Task: estimate the HSE06 on r²SCAN+rVV10 geometries result for an unsupported 6-cation-layer Hf0.5Zr0.5O2 (010) slab cleaved from the centrosymmetric orthorhombic Pbcn phase (indexed on a 4.9 × 5.7 × 5.2 Å cell, Hf and Zr in alternate planes, bare) (remark: not checked against measurements; it may have no barrier to the lower form; only metastable).
Answer: E_surf (mean of both faces) 1.32 J m⁻², E_rel (reference: bulk monoclinic P21/c) 439.3 meV per cation and absolute electrostatic potential energy difference between the vacuum regions on either side of the slab 0.31 eV

Q: What does PBEsol give for the titanium(III) nitride(112) surface (Fm-3m) (unreconstructed, vicinal to Ti-ended (111), lowest-energy edge termination in PBEsol at midway chemical potentials, whose least coordinated atom is N with 3 neighbours, with 1.3 more N atoms per period than the crystal and its terraces would have) (remark: not checked against measurements)?
A: The E_surf (chemical potentials midway between the pure elements' limits) is 3.16 J m⁻².

Task: estimate the one-shot HSE06 on r²SCAN+rVV10 orbitals and geometries result for a Pca2_1 HfO2 (110) slab in vacuum (4 cation layers) (polar axis c, bare) (remark: not checked against measurements; it may have no barrier to the lower form; only metastable).
Answer: E_surf (mean of both faces) 1.59 J m⁻² and E_rel (reference: bulk monoclinic P21/c) 977.6 meV per cation

Q: What does RPBE on rescaled PBEsol geometries give for the (401) surface of Ni (Fm-3m) (unreconstructed, vicinal to (100)) (remark: not checked against measurements)?
A: The E_surf is 2.10 J m⁻².
When Ni (Fm-3m) is measured, the mean surface energy is 2.28 J/m² (crystal-vapor).

Task: estimate the PBEsol result for the iridium(210) surface (Fm-3m) (unreconstructed, vicinal to (110)) (remark: not checked against measurements).
Answer: E_surf 3.54 J m⁻²

Q: What does r²SCAN on r²SCAN+rVV10 geometries give for a free-standing brookite TiO2(210) slab with 4 cation layers (indexed on a 9.2 × 5.4 × 5.1 Å cell, with 7 H2O taken up on each face per 73 Å² cell) (remark: the same calculation in r2SCAN+rVV10 missed its lab check)?
A: The E_surf (mean of both faces, relative to the crystal and free H2O at 0 K) is -0.56 J m⁻² and the ΔE_ads per H2O vs. the bare slab (exothermic if negative) is -0.951 eV.

Q: What does r²SCAN on r²SCAN+rVV10 geometries give for a free-standing (10-10)-cut membrane of corundum-structured Ga2O3 (R-3c) comprising 9 cationic layers (indexed on a 5.0 × 5.0 × 13.4 Å cell, bare) (remark: not checked against measurements)?
A: The E_surf (mean of both faces) is 1.77 J m⁻², the energy relative to the bulk β (C2/m) phase is 440.1 meV per cation, the energy above β (C2/m) of the parent bulk crystal is 28.6 meV per cation and the absolute electrostatic potential energy difference between the vacuum regions on either side of the slab is 0.02 eV.

Q: What does r²SCAN+rVV10 on rescaled PBEsol geometries give for the wolfram(433) surface (Im-3m) (unreconstructed, vicinal to (211)) (remark: not checked against measurements)?
A: The E_surf is 4.23 J m⁻².
Experiment gives W (Im-3m) a mean surface energy of 2.8 J/m² (crystal-vapor).

Q: What does r²SCAN on r²SCAN+rVV10 geometries give for a free-standing (110)-cut membrane of rutile-structured SnO2 (P42/mnm) comprising 4 cationic layers (2×1 cell, with 1 × (3 O replaced by 2 N) on each face per 43 Å² cell) (remark: not checked against measurements)?
A: The E_surf (mean of both faces, relative to the crystal and free NH3 and H2O at 0 K) is 2.65 J m⁻², the ΔE_f with respect to the bulk rutile (P42/mnm) phase and free NH3 and H2O at 0 K is 887.7 meV per cation, the substitution energy relative to the bare film per 3 O replaced with 2 N, with NH3 as reactant and H2O as product (negative if favourable) is 3.604 eV and the absolute electrostatic potential energy difference between the vacuum regions on either side of the slab is 0.00 eV.

Q: What does LDA on r²SCAN+rVV10 geometries give for a free-standing wurtzite (P6_3mc) GaN(0001) slab with 7 cation layers (2×2 cell, with 3 × (OH⁻ added on the positive face and H⁺ added on the negative face) per 35 Å² cell) (remark: not checked against measurements)?
A: The E_surf (mean of both faces, relative to the crystal and free H2O at 0 K) is 0.16 J m⁻², the formation energy from bulk wurtzite (P63mc) and free H2O molecules at 0 K is 25.1 meV per cation and the ΔE per surface charge pair added by H2O uptake, vs. the bare slab (negative if favorable) is -4.508 eV.

Task: estimate the r²SCAN+rVV10 on rescaled PBEsol geometries result for the platinum(331) surface (Fm-3m) (unreconstructed, vicinal to (111)) (remark: not checked against measurements).
Answer: E_surf 2.26 J m⁻²
In the lab, Pt (Fm-3m) shows a mean surface energy of 2.28 J/m² (polycrystal).

Q: What does one-shot HSE06 on r²SCAN+rVV10 orbitals and geometries give for the 4-cation-layer free-standing (-201) slab of C2/m θ-Al2O3 (indexed on a 11.8 × 2.9 × 5.6 Å cell, bare) (remark: not checked against measurements)?
A: The E_surf (mean of both faces) is 1.29 J m⁻².

Q: What does HSE06 on r²SCAN+rVV10 geometries give for a freestanding (100) film of cubic-phase CeO2 (fluorite, space group Fm-3m) with a thickness of 6 cation layers (with 1 HCl taken up on each face per 29 Å² cell) (remark: not checked against measurements)?
A: The E_surf (mean of both faces, relative to the crystal and free HCl at 0 K) is 0.52 J m⁻², the energy relative to bulk fluorite (cubic, Fm-3m) and molecular HCl at 0 K is 160.1 meV per cation and the ΔE_ads per HCl vs. the bare slab (exothermic if negative) is -1.856 eV.

Task: estimate the r²SCAN+rVV10 result for the 8-cation-layer free-standing (100) slab of NaCl-type ZnO (Fm-3m) (2×2 cell, with 2 H2O taken up on each face per 36 Å² cell) (remark: this method missed its lab check).
Answer: E_surf (mean of both faces, relative to the crystal and free H2O at 0 K) 0.38 J m⁻² and ΔE_ads per H2O vs. the bare slab (exothermic if negative) -0.793 eV

Task: estimate the LDA on r²SCAN+rVV10 geometries result for a free-standing 4-cation-layer (0001) slab of hexagonal P-3m1 La2O3 (indexed on a 3.9 × 3.9 × 6.1 Å cell, 2×2 cell, with 3 × (O replaced by NH) on each face per 53 Å² cell) (remark: not checked against measurements).
Answer: E_surf (mean of both faces, relative to the crystal and free NH3 and H2O at 0 K) 2.46 J m⁻², energy relative to the bulk hexagonal (P-3m1) phase and free NH3 and H2O at 0 K 1024.9 meV per cation and reaction energy relative to the bare film per O replaced by NH, with NH3 consumed and H2O released (negative if favorable) 1.659 eV